At the optB88-vdW//r2SCAN+rVV10 level, bis(ethylcyclopentadienyl)ruthenium adsorbed on a full inhibitor layer of imidazole (bound by imidazole → C3H3N2* + ½ H2; 6.1 per nm²), less one molecule per cell, on bare copper(111) (A = 1.48 nm² per cell) (remark: not checked against measurements) shows an adsorption energy for molecular (undissociated) adsorption, negative if favourable of -0.87 eV. At the transition-state theory on optB88-vdW//r2SCAN+rVV10 level, the reaction Hf(NMe2)4 → C8H23HfN4* + H* (by C-H scission; Hf(NMe2)4 = tetrakis(dimethylamido)hafnium) at a full inhibitor layer of p-toluidine (bound by toluidine → C7H8N* + ½ H2; 1.9 per nm²) on bare ruthenium(0001) (A = 1.57 nm², P = 10 Pa) (remark: not checked against measurements; an unconfirmed saddle; assumes that the H is carried off; with estimated vibrations) shows a log10(r_net / s⁻¹) per site at 150 °C, competing reactions neglected of -12.4, a log10(r_net / s⁻¹) per site at 250 °C, competing reactions neglected of -11.3 and a log10(r_net / s⁻¹) per site at 350 °C, competing reactions neglected of -10.6. According to transition-state theory on ωB97M-V//r2SCAN+rVV10, tetrakis(dimethylamido)hafnium adsorbed on a full inhibitor layer of (dimethylamino)trimethylsilane (bound by SiMe3(NMe2) + H* → SiC3H9* + C2H7N; 3.1 per nm²) on hydroxylated (-111) surface of monoclinic HfO₂ with terminal and bridging OH coverages of 2.3 and 2.3 nm⁻², respectively (A = 1.31 nm² per cell) (remark: not checked against measurements; with estimated vibrations) has a log10 of the molecular desorption rate constant in s⁻¹ at 150 °C of 11.3 and a log10 of the molecular desorption rate constant in s⁻¹ at 250 °C of 12.8. According to rev-vdW-DF2//r2SCAN+rVV10, the reaction C2F3O2* + H2O → CF3COOH + OH* at a full inhibitor layer of CF3COOH (bound by CF3COOH + OH* → C2O2F3* + H2O; 3.4 per nm²) on amorphous SiO₂ film surface with an areal OH density of 4.1/nm² (A = 1.45 nm² per cell) (remark: r2SCAN+rVV10 missed its lab check on layers' densities and losses; an unconfirmed saddle; one patch of a glass that a learned potential made; the slab has a lower form) has an E_a from the adsorbed state of 0.73 eV and an energy of the transition state with respect to the separated reactants of 0.18 eV. At the rev-vdW-DF2//r2SCAN+rVV10 level, the reaction C4H9S* + H2O → BuSH + OH* at a full inhibitor layer of butanethiol (bound by BuSH → C4H9S* + ½ H2; 6.1 per nm²) on bare tungsten(110) (A = 1.48 nm² per cell) (remark: r2SCAN+rVV10 missed its lab check on layers' densities and losses) shows an energy of the transition state with respect to the separated reactants of 0.48 eV, a final-state energy with products adsorbed, relative to reactants at infinite separation of 0.32 eV, an overall reaction energy, separated reactants to separated products of 1.37 eV and an energy of desorption of the volatile product of 1.05 eV. According to optB88-vdW//r2SCAN+rVV10, the reaction RuCpEt(CO)2 → Ru(C5H5)(CO)2* + Et* (RuCpEt(CO)2 = dicarbonyl(cyclopentadienyl)(ethyl)ruthenium) at a full inhibitor layer of acetylacetone (enol) (bound by Hacac → C5H7O2* + ½ H2; 3.4 per nm²), less one molecule per cell, on bare TiN(100) (1.78 nm² cell) (remark: not checked against measurements) has a final-state energy with products adsorbed, relative to reactants at infinite separation of -0.94 eV.